First-principles data

## hexagonal Ni3SiTi2 (No. 194), compare: mixture
RPBE results
volume in RPBE: 12.97 Å³ per atom
formation energy in RPBE: -0.599 eV per atom
largest moment on an atom in RPBE: 0.21 μB

## MnNi5 (Cmmm), compare: mixture
RPBE results
volume in RPBE: 11.58 Å³ per atom
formation energy in RPBE: -0.085 eV per atom
largest moment on an atom in RPBE: 3.32 μB